Simulation summary

At the DD-PBE0 on HSE06 geometries level, the Ga(Si)–B(Si) center in 4H-CSi in P6_3mc (4H polytype, charge -1, spin 1/2, on the hexagonal site of Si and the hexagonal site of Si, about C1 symmetry, nucleus: Si with 4 C at 1.89 to 1.90 Å, 1.89 Å from the atom with the most spin) (remark: the isotropic part lacks core polarization) shows a ²⁹Si isotropic hyperfine coupling constant of 20.9 MHz and an anisotropic part b of the silicon-29 hyperfine interaction (where A∥ = a + 2b) of -1.39 MHz.
According to r2SCAN on HSE06 geometries, B on Si's site next to interstitial Li in alpha-quartz SiO2 in P3221 (charge -1, spin 1/2, about C1 symmetry, nucleus: Si with 4 O at 1.60 to 1.63 Å, 3.17 Å from the atom with the most spin) (remark: this charge is never the stable one; the isotropic part lacks core polarization) has a ²⁹Si isotropic hyperfine coupling constant of -35.4 MHz and an anisotropic part b of the silicon-29 hyperfine interaction (where A∥ = a + 2b) of -2.39 MHz.